Relaxed structures from a DFT study of SiH2I2 adsorbed on Si-terminated PtSi(011) (axes b < a < c) precovered with 3.8 CH3 per nm²

They can include metastable forms and reference structures, such as a clean host or a free molecule. Learned potentials proposed many of the starting structures, and made any amorphous part.

A slab (C6H20I2Pt48Si49), relaxed in rev-vdW-DF2 with the first 48 atoms held:
125
Lattice="13.2958 0 0 -5.9615 11.8844 0 0 0 25" pbc="T T F"
Si 6.135 1.099 6
Si 12.101 1.52 6
Si 1.321 4.07 6
Si 7.286 4.491 6
Si -3.494 7.041 6
Si 2.472 7.462 6
Si 4.988 10.012 6
Si -2.342 10.433 6
Pt 3.877 0.831 6.859
Pt 8.06 2.352 6.859
Pt -0.938 3.802 6.859
Pt 3.245 5.323 6.859
Pt 7.544 6.773 6.859
Pt -1.569 8.294 6.859
Pt 2.729 9.744 6.859
Pt 6.912 11.265 6.859
Pt 10.164 0.376 7.21
Pt 1.167 1.826 7.21
Pt 5.35 3.347 7.21
Pt 9.648 4.797 7.21
Pt 0.535 6.318 7.21
Pt 4.834 7.768 7.21
Pt -4.279 9.289 7.21
Pt 0.019 10.739 7.21
Si 7.906 0.108 8.069
Si 10.422 2.658 8.069
Si 3.091 3.079 8.069
Si 5.607 5.629 8.069
Si -1.723 6.051 8.069
Si 0.793 8.601 8.069
Si 6.758 9.022 8.069
Si -4.021 11.572 8.069
Si 4.608 0.151 9.099
Si 7.124 2.701 9.099
Si -0.206 3.122 9.099
Si 2.31 5.672 9.099
Si 8.275 6.093 9.099
Si -2.505 8.643 9.099
Si 3.461 9.065 9.099
Si 5.977 11.615 9.099
Pt 0.567 0.984 9.958
Pt 4.866 2.433 9.958
Pt 9.049 3.955 9.958
Pt 0.051 5.405 9.958
Pt 4.234 6.926 9.958
Pt 8.533 8.376 9.958
Pt -0.58 9.897 9.958
Pt 3.719 11.347 9.958
Pt 6.941 0.474 10.272
Pt 11.182 1.957 10.267
Pt 2.126 3.446 10.276
Pt 6.363 4.931 10.269
Pt -2.681 6.41 10.254
Pt 1.556 7.901 10.269
Pt 5.789 9.389 10.266
Pt -3.27 10.877 10.256
Si 2.832 1.3 11.091
Si 8.94 1.645 11.084
Si -1.959 4.266 11.107
Si 4.122 4.615 11.084
Si 6.512 7.245 11.079
Si -0.678 7.566 11.087
Si 1.707 10.211 11.086
Si 7.784 10.561 11.113
Si -0.442 1.214 12.291
Si 5.517 1.621 12.297
Si 8.019 4.164 12.287
Si 0.697 4.6 12.292
Si 3.226 7.138 12.3
Si 9.158 7.573 12.283
Si -1.568 10.104 12.292
Si 4.377 10.544 12.305
Pt 9.992 5.377 13.006
Pt -3.917 9.868 13.022
Pt 3.563 0.391 13.149
Pt 10.509 0.971 13.056
Pt 1.538 2.406 13.101
Pt 5.684 3.931 13.064
Pt 0.889 6.904 13.097
Pt -1.812 7.804 13.148
Pt 5.206 8.343 13.071
Pt 0.405 11.304 13.074
Pt 7.827 1.875 13.171
Pt -1.246 3.383 13.208
Pt 3.006 4.853 13.165
Pt 7.21 6.351 13.163
Pt 2.425 9.318 13.168
Pt 6.679 10.811 13.217
Si 1.287 0.148 14.117
Si 3.807 2.702 14.134
Si 9.768 3.14 14.117
Si -1.024 5.664 14.125
Si 4.949 6.092 14.14
Si 7.464 8.659 14.13
Si 0.147 9.06 14.131
Si 2.665 11.614 14.139
H -0.781 2.157 15.814
C 4.219 2.355 15.942
C 9.41 3.429 15.95
H 5.115 1.717 15.984
C 4.553 6.314 15.975
C 7.872 8.462 15.961
C -0.305 9.222 15.956
C 3.075 11.358 15.967
H 8.379 3.791 16.074
H 3.895 7.187 16.102
H 8.656 7.701 16.096
H -1.299 9.685 16.05
H 4.154 11.167 16.072
H 10.102 4.189 16.346
H 3.385 1.833 16.434
H 4.041 5.429 16.377
H -0.332 8.225 16.422
H 8.232 9.424 16.357
H 2.528 10.499 16.381
H 8.772 0.372 16.545
H 9.531 2.498 16.524
H 4.428 3.289 16.484
H 5.48 6.479 16.545
H 6.977 8.161 16.524
H 0.424 9.852 16.486
Si -0.352 2.4 17.221
I 0.973 4.469 17.274
I 0.939 0.452 18.006
H 11.805 2.57 18.163

A slab (C6H20I2Pt48Si49), relaxed in rev-vdW-DF2 with the first 48 atoms held:
125
Lattice="13.2958 0 0 -5.9615 11.8844 0 0 0 25" pbc="T T F"
Si 6.135 1.099 6
Si 12.101 1.52 6
Si 1.321 4.07 6
Si 7.286 4.491 6
Si -3.494 7.041 6
Si 2.472 7.462 6
Si 4.988 10.012 6
Si -2.342 10.433 6
Pt 3.877 0.831 6.859
Pt 8.06 2.352 6.859
Pt -0.938 3.802 6.859
Pt 3.245 5.323 6.859
Pt 7.544 6.773 6.859
Pt -1.569 8.294 6.859
Pt 2.729 9.744 6.859
Pt 6.912 11.265 6.859
Pt 10.164 0.376 7.21
Pt 1.167 1.826 7.21
Pt 5.35 3.347 7.21
Pt 9.648 4.797 7.21
Pt 0.535 6.318 7.21
Pt 4.834 7.768 7.21
Pt -4.279 9.289 7.21
Pt 0.019 10.739 7.21
Si 7.906 0.108 8.069
Si 10.422 2.658 8.069
Si 3.091 3.079 8.069
Si 5.607 5.629 8.069
Si -1.723 6.051 8.069
Si 0.793 8.601 8.069
Si 6.758 9.022 8.069
Si -4.021 11.572 8.069
Si 4.608 0.151 9.099
Si 7.124 2.701 9.099
Si -0.206 3.122 9.099
Si 2.31 5.672 9.099
Si 8.275 6.093 9.099
Si -2.505 8.643 9.099
Si 3.461 9.065 9.099
Si 5.977 11.615 9.099
Pt 0.567 0.984 9.958
Pt 4.866 2.433 9.958
Pt 9.049 3.955 9.958
Pt 0.051 5.405 9.958
Pt 4.234 6.926 9.958
Pt 8.533 8.376 9.958
Pt -0.58 9.897 9.958
Pt 3.719 11.347 9.958
Pt 6.942 0.473 10.272
Pt 11.183 1.957 10.267
Pt 2.126 3.446 10.275
Pt 6.363 4.931 10.269
Pt -2.681 6.41 10.255
Pt 1.556 7.901 10.269
Pt 5.789 9.39 10.266
Pt -3.27 10.877 10.256
Si 2.832 1.3 11.091
Si 8.94 1.645 11.084
Si -1.959 4.266 11.107
Si 4.122 4.615 11.084
Si 6.512 7.245 11.079
Si -0.678 7.566 11.088
Si 1.707 10.211 11.086
Si 7.784 10.561 11.113
Si -0.442 1.214 12.291
Si 5.517 1.62 12.297
Si 8.019 4.164 12.287
Si 0.697 4.6 12.292
Si 3.226 7.138 12.3
Si 9.158 7.573 12.283
Si -1.568 10.105 12.292
Si 4.377 10.544 12.305
Pt 9.992 5.377 13.006
Pt -3.917 9.868 13.023
Pt 3.563 0.391 13.149
Pt 10.51 0.97 13.056
Pt 1.538 2.406 13.101
Pt 5.685 3.931 13.063
Pt 0.89 6.904 13.097
Pt -1.812 7.804 13.149
Pt 5.206 8.343 13.071
Pt 0.405 11.304 13.074
Pt 7.827 1.875 13.171
Pt -1.246 3.383 13.208
Pt 3.006 4.853 13.165
Pt 7.211 6.351 13.162
Pt 2.425 9.318 13.168
Pt 6.679 10.811 13.218
Si 1.287 0.148 14.117
Si 3.807 2.702 14.134
Si 9.768 3.14 14.117
Si -1.024 5.663 14.125
Si 4.949 6.091 14.14
Si 7.464 8.659 14.13
Si 0.147 9.06 14.131
Si 2.665 11.614 14.139
H -0.78 2.155 15.814
C 4.218 2.359 15.943
H 5.115 1.722 15.987
C 9.411 3.425 15.951
C 4.561 6.31 15.977
C 7.869 8.46 15.961
C -0.302 9.223 15.957
C 3.071 11.361 15.969
H 8.38 3.787 16.076
H 3.938 7.207 16.114
H 8.657 7.703 16.096
H -1.296 9.687 16.053
H 4.155 11.207 16.081
H 10.103 4.183 16.348
H 3.385 1.836 16.435
H 4.014 5.442 16.37
H -0.329 8.226 16.423
H 8.223 9.422 16.36
H 2.551 10.481 16.373
H 8.734 0.363 16.549
H 9.531 2.492 16.521
H 4.425 3.294 16.483
H 5.494 6.431 16.549
H 6.974 8.152 16.521
H 0.428 9.853 16.485
Si -0.354 2.397 17.222
I 0.965 4.47 17.279
I 0.942 0.451 18.005
H 11.802 2.562 18.163

A slab (C6H20I2Pt48Si49), relaxed in rev-vdW-DF2 with the first 48 atoms held:
125
Lattice="13.2958 0 0 -5.9615 11.8844 0 0 0 25" pbc="T T F"
Si 6.135 1.099 6
Si 12.101 1.52 6
Si 1.321 4.07 6
Si 7.286 4.491 6
Si -3.494 7.041 6
Si 2.472 7.462 6
Si 4.988 10.012 6
Si -2.342 10.433 6
Pt 3.877 0.831 6.859
Pt 8.06 2.352 6.859
Pt -0.938 3.802 6.859
Pt 3.245 5.323 6.859
Pt 7.544 6.773 6.859
Pt -1.569 8.294 6.859
Pt 2.729 9.744 6.859
Pt 6.912 11.265 6.859
Pt 10.164 0.376 7.21
Pt 1.167 1.826 7.21
Pt 5.35 3.347 7.21
Pt 9.648 4.797 7.21
Pt 0.535 6.318 7.21
Pt 4.834 7.768 7.21
Pt -4.279 9.289 7.21
Pt 0.019 10.739 7.21
Si 7.906 0.108 8.069
Si 10.422 2.658 8.069
Si 3.091 3.079 8.069
Si 5.607 5.629 8.069
Si -1.723 6.051 8.069
Si 0.793 8.601 8.069
Si 6.758 9.022 8.069
Si -4.021 11.572 8.069
Si 4.608 0.151 9.099
Si 7.124 2.701 9.099
Si -0.206 3.122 9.099
Si 2.31 5.672 9.099
Si 8.275 6.093 9.099
Si -2.505 8.643 9.099
Si 3.461 9.065 9.099
Si 5.977 11.615 9.099
Pt 0.567 0.984 9.958
Pt 4.866 2.433 9.958
Pt 9.049 3.955 9.958
Pt 0.051 5.405 9.958
Pt 4.234 6.926 9.958
Pt 8.533 8.376 9.958
Pt -0.58 9.897 9.958
Pt 3.719 11.347 9.958
Pt 6.939 0.476 10.268
Pt 11.181 1.96 10.271
Pt 2.125 3.448 10.273
Pt 6.368 4.928 10.267
Pt -2.689 6.413 10.263
Pt 1.555 7.898 10.264
Pt 5.801 9.384 10.258
Pt -3.27 10.875 10.259
Si 2.825 1.3 11.098
Si 8.938 1.646 11.088
Si -1.96 4.267 11.079
Si 4.126 4.614 11.087
Si 6.517 7.24 11.116
Si -0.685 7.582 11.066
Si 1.702 10.213 11.075
Si 7.793 10.551 11.113
Si -0.438 1.192 12.29
Si 5.511 1.629 12.293
Si 8.024 4.174 12.307
Si 0.7 4.582 12.306
Si 3.216 7.135 12.288
Si 9.18 7.555 12.274
Si -1.574 10.098 12.29
Si 4.353 10.549 12.302
Pt 10.022 5.351 13.038
Pt 5.19 8.348 13.028
Pt -3.906 9.863 13.029
Pt 10.499 0.97 13.066
Pt 1.536 2.392 13.106
Pt 5.686 3.94 13.069
Pt 0.874 6.89 13.06
Pt -1.804 7.798 13.134
Pt 0.387 11.308 13.064
Pt 3.563 0.393 13.155
Pt 7.816 1.878 13.171
Pt -1.25 3.369 13.161
Pt 3.01 4.85 13.176
Pt 7.238 6.354 13.214
Pt 2.393 9.311 13.153
Pt 6.661 10.789 13.183
Si 3.802 2.698 14.134
Si 9.765 3.128 14.135
Si -1.021 5.667 14.132
Si 4.959 6.107 14.132
Si 7.472 8.642 14.144
Si 0.129 9.056 14.125
Si 2.647 11.61 14.128
Si 1.289 0.122 14.16
H 11.853 0.809 15.912
C 4.2 2.372 15.95
C -0.334 9.264 15.945
C 3.052 11.273 15.942
H 5.226 1.985 16.031
C 9.373 3.389 15.965
C -0.727 5.496 15.992
C 4.613 6.38 15.966
H -1.406 9.502 16.023
H 4 10.715 15.996
H 8.512 4.069 16.053
H 3.583 6.739 16.107
H -0.775 4.444 16.307
H 0.269 5.882 16.252
H 3.502 1.631 16.366
H 5.31 7.136 16.36
H 0.234 10.088 16.4
H 2.27 10.662 16.414
H 9.115 0.327 16.506
H 9.12 2.44 16.459
H 4.12 3.302 16.532
H 10.233 3.844 16.479
H 4.747 5.445 16.529
H -1.491 6.071 16.538
H -0.136 8.338 16.503
Si 12.252 0.562 17.326
I 7.057 10.117 17.545
I 0.734 2.143 17.927
H 11.133 0.761 18.286

A slab (C6H20I2Pt48Si49), relaxed in rev-vdW-DF2 with the first 48 atoms held:
125
Lattice="13.2958 0 0 -5.9615 11.8844 0 0 0 25" pbc="T T F"
Si 6.135 1.099 6
Si 12.101 1.52 6
Si 1.321 4.07 6
Si 7.286 4.491 6
Si -3.494 7.041 6
Si 2.472 7.462 6
Si 4.988 10.012 6
Si -2.342 10.433 6
Pt 3.877 0.831 6.859
Pt 8.06 2.352 6.859
Pt -0.938 3.802 6.859
Pt 3.245 5.323 6.859
Pt 7.544 6.773 6.859
Pt -1.569 8.294 6.859
Pt 2.729 9.744 6.859
Pt 6.912 11.265 6.859
Pt 10.164 0.376 7.21
Pt 1.167 1.826 7.21
Pt 5.35 3.347 7.21
Pt 9.648 4.797 7.21
Pt 0.535 6.318 7.21
Pt 4.834 7.768 7.21
Pt -4.279 9.289 7.21
Pt 0.019 10.739 7.21
Si 7.906 0.108 8.069
Si 10.422 2.658 8.069
Si 3.091 3.079 8.069
Si 5.607 5.629 8.069
Si -1.723 6.051 8.069
Si 0.793 8.601 8.069
Si 6.758 9.022 8.069
Si -4.021 11.572 8.069
Si 4.608 0.151 9.099
Si 7.124 2.701 9.099
Si -0.206 3.122 9.099
Si 2.31 5.672 9.099
Si 8.275 6.093 9.099
Si -2.505 8.643 9.099
Si 3.461 9.065 9.099
Si 5.977 11.615 9.099
Pt 0.567 0.984 9.958
Pt 4.866 2.433 9.958
Pt 9.049 3.955 9.958
Pt 0.051 5.405 9.958
Pt 4.234 6.926 9.958
Pt 8.533 8.376 9.958
Pt -0.58 9.897 9.958
Pt 3.719 11.347 9.958
Pt 6.939 0.475 10.265
Pt 11.182 1.961 10.271
Pt 2.124 3.448 10.269
Pt 6.368 4.926 10.271
Pt -2.689 6.413 10.269
Pt 1.552 7.899 10.264
Pt 5.8 9.384 10.257
Pt -3.271 10.876 10.253
Si 2.832 1.299 11.088
Si 8.938 1.646 11.083
Si -1.963 4.269 11.085
Si 4.126 4.613 11.086
Si 6.519 7.239 11.115
Si -0.688 7.584 11.075
Si 1.703 10.213 11.076
Si 7.79 10.551 11.117
Si -0.449 1.195 12.288
Si 5.507 1.627 12.295
Si 8.026 4.176 12.306
Si 0.694 4.586 12.302
Si 3.217 7.136 12.284
Si 9.182 7.552 12.277
Si -1.569 10.094 12.293
Si 4.358 10.551 12.304
Pt 5.191 8.35 13.026
Pt -3.903 9.861 13.006
Pt 3.562 0.393 13.149
Pt 10.496 0.969 13.061
Pt 1.533 2.398 13.086
Pt 5.684 3.934 13.079
Pt 10.021 5.354 13.054
Pt 0.879 6.894 13.059
Pt 0.394 11.306 13.06
Pt 7.812 1.878 13.159
Pt -1.259 3.372 13.168
Pt 3.008 4.852 13.172
Pt 7.237 6.352 13.213
Pt -1.801 7.799 13.154
Pt 2.402 9.315 13.155
Pt 6.665 10.788 13.203
Si 1.289 0.128 14.122
Si 3.789 2.7 14.136
Si 9.756 3.126 14.139
Si -1.007 5.666 14.138
Si 4.956 6.106 14.128
Si 0.136 9.052 14.128
Si 2.649 11.619 14.13
Si 7.476 8.634 14.152
C 9.277 3.374 15.95
C 4.09 2.379 15.971
H 8.419 4.062 15.993
C -0.584 5.427 15.964
C 4.615 6.393 15.962
C -0.257 9.29 15.966
C 2.997 11.355 15.971
H 5.04 1.839 16.107
H 0.236 4.698 16.05
H 3.597 6.789 16.098
H -0.765 10.256 16.103
H 3.526 10.401 16.119
H -0.918 8.494 16.337
H 9.588 0.283 16.363
H 3.27 1.769 16.38
H 8.99 2.422 16.419
H -0.248 6.377 16.406
H 5.341 7.122 16.355
H 6.141 10.451 16.434
H 4.139 3.328 16.524
H 10.109 3.811 16.52
H -1.454 5.061 16.529
H 4.712 5.456 16.529
H 2.051 11.328 16.533
H 0.673 9.288 16.556
I -0.463 1.639 17.175
I -4.109 10.195 17.5
Si 6.9 11.094 17.539
H 6.316 10.82 18.879

A slab (C6H20I2Pt48Si49), relaxed in rev-vdW-DF2 with the first 48 atoms held:
125
Lattice="13.2958 0 0 -5.9615 11.8844 0 0 0 25" pbc="T T F"
Si 6.135 1.099 6
Si 12.101 1.52 6
Si 1.321 4.07 6
Si 7.286 4.491 6
Si -3.494 7.041 6
Si 2.472 7.462 6
Si 4.988 10.012 6
Si -2.342 10.433 6
Pt 3.877 0.831 6.859
Pt 8.06 2.352 6.859
Pt -0.938 3.802 6.859
Pt 3.245 5.323 6.859
Pt 7.544 6.773 6.859
Pt -1.569 8.294 6.859
Pt 2.729 9.744 6.859
Pt 6.912 11.265 6.859
Pt 10.164 0.376 7.21
Pt 1.167 1.826 7.21
Pt 5.35 3.347 7.21
Pt 9.648 4.797 7.21
Pt 0.535 6.318 7.21
Pt 4.834 7.768 7.21
Pt -4.279 9.289 7.21
Pt 0.019 10.739 7.21
Si 7.906 0.108 8.069
Si 10.422 2.658 8.069
Si 3.091 3.079 8.069
Si 5.607 5.629 8.069
Si -1.723 6.051 8.069
Si 0.793 8.601 8.069
Si 6.758 9.022 8.069
Si -4.021 11.572 8.069
Si 4.608 0.151 9.099
Si 7.124 2.701 9.099
Si -0.206 3.122 9.099
Si 2.31 5.672 9.099
Si 8.275 6.093 9.099
Si -2.505 8.643 9.099
Si 3.461 9.065 9.099
Si 5.977 11.615 9.099
Pt 0.567 0.984 9.958
Pt 4.866 2.433 9.958
Pt 9.049 3.955 9.958
Pt 0.051 5.405 9.958
Pt 4.234 6.926 9.958
Pt 8.533 8.376 9.958
Pt -0.58 9.897 9.958
Pt 3.719 11.347 9.958
Pt 6.94 0.475 10.264
Pt 11.183 1.961 10.271
Pt 2.124 3.448 10.269
Pt 6.368 4.926 10.271
Pt -2.688 6.413 10.27
Pt 1.552 7.899 10.264
Pt 5.801 9.384 10.257
Pt -3.271 10.876 10.253
Si 2.832 1.299 11.088
Si 8.938 1.646 11.082
Si -1.963 4.269 11.084
Si 4.126 4.613 11.086
Si 6.519 7.239 11.115
Si -0.688 7.583 11.076
Si 1.703 10.213 11.076
Si 7.79 10.551 11.117
Si -0.449 1.195 12.288
Si 5.507 1.628 12.294
Si 8.026 4.176 12.306
Si 0.694 4.587 12.302
Si 3.217 7.136 12.284
Si 9.183 7.552 12.277
Si -1.57 10.093 12.293
Si 4.358 10.551 12.305
Pt 5.191 8.35 13.026
Pt -3.903 9.86 13.006
Pt 3.562 0.393 13.149
Pt 10.495 0.969 13.06
Pt 1.532 2.398 13.085
Pt 5.684 3.934 13.079
Pt 10.021 5.354 13.055
Pt 0.88 6.894 13.061
Pt 0.394 11.307 13.058
Pt 7.812 1.879 13.158
Pt -1.26 3.371 13.167
Pt 3.008 4.852 13.172
Pt 7.237 6.353 13.213
Pt -1.8 7.798 13.155
Pt 2.402 9.315 13.157
Pt 6.665 10.788 13.203
Si 1.289 0.128 14.122
Si 3.788 2.699 14.135
Si 9.756 3.127 14.139
Si -1.006 5.665 14.139
Si 4.956 6.106 14.128
Si 0.135 9.054 14.129
Si 2.647 11.62 14.129
Si 7.477 8.634 14.151
C 9.274 3.374 15.948
C 4.088 2.379 15.971
H 8.356 3.979 15.986
H 0.253 4.688 16.033
C -0.571 5.413 15.961
C 4.616 6.394 15.962
C -0.273 9.308 15.96
C 2.986 11.371 15.976
H 5.033 1.832 16.107
H 3.597 6.786 16.098
H -0.904 10.204 16.062
H 3.423 10.376 16.151
H 9.654 0.247 16.338
H 3.263 1.776 16.381
H 9.084 2.412 16.445
H -0.237 6.36 16.41
H 5.34 7.125 16.353
H -0.821 8.449 16.37
H 6.101 10.45 16.427
H 4.144 3.328 16.523
H 10.066 3.904 16.497
H -1.434 5.036 16.529
H 4.716 5.457 16.529
H 0.651 9.456 16.539
H 2.046 11.453 16.543
I -0.479 1.632 17.17
I -4.154 10.167 17.502
Si 6.863 11.087 17.535
H 6.273 10.819 18.873

A slab (C6H20I2Pt48Si49), relaxed in rev-vdW-DF2 with the first 48 atoms held:
125
Lattice="13.2958 0 0 -5.9615 11.8844 0 0 0 25" pbc="T T F"
Si 6.135 1.099 6
Si 12.101 1.52 6
Si 1.321 4.07 6
Si 7.286 4.491 6
Si -3.494 7.041 6
Si 2.472 7.462 6
Si 4.988 10.012 6
Si -2.342 10.433 6
Pt 3.877 0.831 6.859
Pt 8.06 2.352 6.859
Pt -0.938 3.802 6.859
Pt 3.245 5.323 6.859
Pt 7.544 6.773 6.859
Pt -1.569 8.294 6.859
Pt 2.729 9.744 6.859
Pt 6.912 11.265 6.859
Pt 10.164 0.376 7.21
Pt 1.167 1.826 7.21
Pt 5.35 3.347 7.21
Pt 9.648 4.797 7.21
Pt 0.535 6.318 7.21
Pt 4.834 7.768 7.21
Pt -4.279 9.289 7.21
Pt 0.019 10.739 7.21
Si 7.906 0.108 8.069
Si 10.422 2.658 8.069
Si 3.091 3.079 8.069
Si 5.607 5.629 8.069
Si -1.723 6.051 8.069
Si 0.793 8.601 8.069
Si 6.758 9.022 8.069
Si -4.021 11.572 8.069
Si 4.608 0.151 9.099
Si 7.124 2.701 9.099
Si -0.206 3.122 9.099
Si 2.31 5.672 9.099
Si 8.275 6.093 9.099
Si -2.505 8.643 9.099
Si 3.461 9.065 9.099
Si 5.977 11.615 9.099
Pt 0.567 0.984 9.958
Pt 4.866 2.433 9.958
Pt 9.049 3.955 9.958
Pt 0.051 5.405 9.958
Pt 4.234 6.926 9.958
Pt 8.533 8.376 9.958
Pt -0.58 9.897 9.958
Pt 3.719 11.347 9.958
Pt 6.94 0.478 10.27
Pt 11.182 1.956 10.27
Pt 2.126 3.443 10.272
Pt 6.366 4.928 10.262
Pt -2.682 6.413 10.255
Pt 1.544 7.903 10.256
Pt 5.792 9.388 10.266
Pt -3.261 10.874 10.267
Si 2.851 1.299 11.079
Si 8.941 1.642 11.087
Si -1.962 4.269 11.111
Si 4.126 4.613 11.078
Si 6.516 7.241 11.075
Si -0.69 7.579 11.116
Si 1.681 10.212 11.094
Si 7.791 10.559 11.083
Si -0.452 1.203 12.307
Si 5.512 1.616 12.3
Si 8.034 4.165 12.287
Si 0.705 4.579 12.278
Si 3.241 7.122 12.295
Si 9.173 7.579 12.303
Si -1.586 10.108 12.286
Si 4.362 10.539 12.295
Pt 10.008 5.381 13.023
Pt 0.908 6.889 13.019
Pt 10.501 0.962 13.077
Pt 1.543 2.379 13.062
Pt 5.695 3.924 13.058
Pt 5.205 8.335 13.064
Pt -3.944 9.883 13.053
Pt 0.39 11.312 13.093
Pt 3.559 0.398 13.154
Pt 7.826 1.883 13.174
Pt -1.244 3.377 13.204
Pt 3.015 4.827 13.159
Pt 7.214 6.344 13.154
Pt -1.813 7.824 13.194
Pt 2.413 9.306 13.153
Pt 6.667 10.791 13.161
Si 1.282 0.147 14.136
Si 3.812 2.69 14.139
Si 9.776 3.135 14.132
Si -1.015 5.666 14.135
Si 4.95 6.08 14.133
Si 7.467 8.647 14.127
Si 2.648 11.614 14.133
Si 0.137 9.056 14.152
C 0.853 0.352 15.965
H 5.031 1.617 16.007
C 4.262 2.402 15.951
C 9.446 3.421 15.967
C 4.549 6.315 15.967
C 7.838 8.377 15.963
C 2.958 11.297 15.968
H 0.075 1.123 16.066
H 8.424 3.802 16.113
H 3.893 7.193 16.078
H 8.304 7.39 16.109
H 3.898 10.741 16.099
H 1.088 7.142 16.221
H 8.533 9.146 16.329
H 4.665 3.321 16.4
H 10.164 4.159 16.357
H 4.031 5.437 16.377
H 2.128 10.705 16.384
H -5.492 11.297 16.386
H 8.99 0.363 16.517
H 1.741 0.658 16.537
H 3.384 2.083 16.531
H 9.562 2.484 16.532
H 5.473 6.487 16.54
H 6.907 8.422 16.549
I 0.812 4.119 17.395
Si 0.537 6.558 17.474
I -1.829 7.207 17.651
H 1.233 7.056 18.691
